DFT results

H_ad–Ti_Mo complex, free-standing 2H-phase MoTe₂ single layer
functional: r2SCAN+rVV10
remark: the same atoms are lower as another defect; such values missed their lab check
transition level above valence band (+1/0): -0.15 eV
transition level below conduction band (+1/0): 1.33 eV
transition level relative to the vacuum level (+1/0): -5.23 eV
transition level above valence band (0/-1): 0.47 eV
transition level below conduction band (0/-1): 0.70 eV
transition level relative to the vacuum level (0/-1): -4.60 eV

bare C54-phase TiSi₂(001), As atom (in AsH2; bonded to 2 H, and to Si and Ti of the surface) of reacted AsH3 (split into AsH2 (on Si and Ti) and H (on Si and Ti)), coverage 0.64 per nm²
functional: r2SCAN ΔSCF on r2SCAN+rVV10 geometries
remark: its lab check passed, but had no case like this; the thin slab distorts; the surface is metastable, as it has a lower form; its calibration, in a metal, may not carry over; other products may be lower
core-level As 3d5/2 binding energy (from the Fermi level, calibrated to one measured line): 41.82 eV